[DFT (PBEsol)] CoNiCu (space group No. 156), neutral Co_Ni, supercell size: 27 atoms: density of states N(E) averaged over approximately EF ± 0.4 eV = 1.024 states/eV per atom, DOS spin polarization near EF = -61.86 %, total spin moment per cell = 20.12 μB, maximum atom-resolved spin moment = 1.676 μB
[DFT (PBEsol)] LaYSi (space group No. 139), neutral Va_Y, supercell size: 30 atoms: density of states N(E) averaged over approximately EF ± 0.4 eV = 0.990 states/eV per atom
[DFT (PBE)] Sr5Al9 (space group R-3m): density of states N(E) averaged over approximately EF ± 0.4 eV = 0.456 states/eV per atom
[PBE+D3(BJ)] Si3C2Ge (space group No. 44), P_C, 10% P-doped: density of states N(E) averaged over approximately EF ± 0.4 eV = 0.119 states/eV per atom
[revPBE] IrO2 (space group P42/mnm), P substituting for O, 1 in 16: density of states N(E) averaged over approximately EF ± 0.4 eV = 0.482 states/eV per atom
[PBE+D3] Cu4SiGeO8 (space group No. 119): density of states N(E) averaged over approximately EF ± 0.4 eV = 0.514 states/eV per atom
[DFT (PBEsol)] AlBNSb (space group No. 160), Zn_Al, 25% Zn-doped (remark: doubtful): density of states N(E) averaged over approximately EF ± 0.4 eV = 0.114 states/eV per atom
[PBE+D3(BJ)] TaPt3SSe7 (space group P3m1): density of states N(E) averaged over approximately EF ± 0.4 eV = 0.328 states/eV per atom
[r2SCAN+D3(BJ)] SrN2 (space group I4/mmm), neutral Sr vacancy, 24-atom cell: density of states N(E) averaged over approximately EF ± 0.4 eV = 0.507 states/eV per atom
[DFT (PBEsol)] fcc titanium: density of states N(E) averaged over approximately EF ± 0.4 eV = 1.710 states/eV per atom
[rev-vdW-DF2] Pt3TeSe5 (space group P31m), Ag substituting for Pt, 1 in 9: density of states N(E) averaged over approximately EF ± 0.4 eV = 0.338 states/eV per atom
[DFT (PBE)] LaPd2Zn (space group P63/mmc): density of states N(E) averaged over approximately EF ± 0.4 eV = 0.440 states/eV per atom
[PBE+rVV10L] ZrTi2N3 (space group P-3m1), neutral N vacancy (next to 3 Ti and 3 Zr), 24-atom cell: density of states N(E) averaged over approximately EF ± 0.4 eV = 0.427 states/eV per atom
[WC] Cu3Al (space group No. 123), neutral Al_Cu (site 2 of 2), supercell size: 32 atoms: density of states N(E) averaged over approximately EF ± 0.4 eV = 0.286 states/eV per atom
[PBE+D3(BJ)] Li2AuGe (space group No. 216), neutral Va_Li (next to 4 Au and 4 Li), supercell size: 32 atoms: density of states N(E) averaged over approximately EF ± 0.4 eV = 0.268 states/eV per atom
[DFT (PBE)] TaMo3S5Se3 (space group No. 6), Cl_S (site 3 of 5), 10% Cl-doped (remark: doubtful): density of states N(E) averaged over approximately EF ± 0.4 eV = 0.148 states/eV per atom
[WC] Nb12Al2GaSn (space group No. 202): density of states N(E) averaged over approximately EF ± 0.4 eV = 1.250 states/eV per atom
[DFT (PBEsol)] ZrTiSi2 (space group No. 26), neutral Va_Zr, supercell size: 32 atoms: density of states N(E) averaged over approximately EF ± 0.4 eV = 0.465 states/eV per atom
[DFT (PBE)] Sn2Pb3Si3 (space group P3m1), P substituting for Si (site 1 of 3), 16.7% P: density of states N(E) averaged over approximately EF ± 0.4 eV = 0.220 states/eV per atom
[rev-vdW-DF2] PtNi2Al3 (space group No. 65): density of states N(E) averaged over approximately EF ± 0.4 eV = 0.400 states/eV per atom
[DFT-LDA] WAl5 (space group No. 182), neutral Va_W, supercell size: 36 atoms: density of states N(E) averaged over approximately EF ± 0.4 eV = 0.271 states/eV per atom
[DFT (PBEsol)] PdPtTe2Se2 (space group No. 156), neutral Va_Se (next to 3 Pt), supercell size: 24 atoms: density of states N(E) averaged over approximately EF ± 0.4 eV = 0.412 states/eV per atom
[DFT (r2SCAN)] SrCuP (space group P63/mmc): density of states N(E) averaged over approximately EF ± 0.4 eV = 0.096 states/eV per atom
[PW91] PdNiGe (space group No. 129): density of states N(E) averaged over approximately EF ± 0.4 eV = 0.207 states/eV per atom
[DFT (PBEsol)] Hf3AlN (space group No. 63): density of states N(E) averaged over approximately EF ± 0.4 eV = 0.495 states/eV per atom
[DFT (PBE)] TaNbN2 (space group No. 187): density of states N(E) averaged over approximately EF ± 0.4 eV = 0.092 states/eV per atom
[vdW-DF-C09] B31 nickel monosilicide, Fe_Ni, 6.25% Fe-doped: density of states N(E) averaged over approximately EF ± 0.4 eV = 0.302 states/eV per atom
[DFT (r2SCAN)] WRuN (space group P4/nmm): density of states N(E) averaged over approximately EF ± 0.4 eV = 0.656 states/eV per atom
[DFT (PBEsol)] LuPd3 (space group No. 221), neutral Va_Lu, supercell size: 32 atoms (remark: doubtful): density of states N(E) averaged over approximately EF ± 0.4 eV = 0.698 states/eV per atom
[vdW-DF-cx] WMo2 (space group No. 164), Nb_W, 25% niobium-substituted, +1.2% equibiaxial strain in (0001) ∥ cubic {111}: density of states N(E) averaged over approximately EF ± 0.4 eV = 0.568 states/eV per atom
[DFT (PBEsol)] In2PSb (space group R-3m), Sn substituting for Sb, 14.3% Sn: density of states N(E) averaged over approximately EF ± 0.4 eV = 0.436 states/eV per atom
[DFT (PBEsol)] PtPdGeSi (space group No. 11), Cu_Pt, 25% Cu-doped: density of states N(E) averaged over approximately EF ± 0.4 eV = 0.302 states/eV per atom